First-principles data

[r²SCAN+rVV10] freestanding Hf₀.₅Zr₀.₅O₂ membrane with (100) faces and 6 cation layers, derived from the polar oIII polymorph (Pca2_1), polar axis c, Hf and Zr in alternate planes, 1×2 cell, bare, doped with 2 Sc for Hf and 1 O vacancy per 51 Å² cell, dopants in the middle layers (remark: not checked against measurements; the doped film is only metastable): average effective coordination number of Sc = 5.85, average nearest-neighbor bond length of Sc = 2.104 Å, average Bader charge of Sc = 2.10 e, d_min(Sc–Sc) = 4.87 Å, distance from the O vacancy to the nearest Sc atom = 2.23 Å, mean change of the bond vectors well away from the dopants = 0.13 Å
[r²SCAN+rVV10] a free-standing (10-10) film of 6 cation layers cut from wurtzite (P63mc) AlN, 3×2 cell, bare, doped with 1 Sc for Al per 92 Å² cell, dopants in the second cation layer (remark: not checked against measurements): average effective coordination number of Sc = 3.9, average nearest-neighbor bond length of Sc = 2.059 Å, average Bader charge of Sc = 1.87 e, mean change of the bond vectors well away from the dopants = 0.00 Å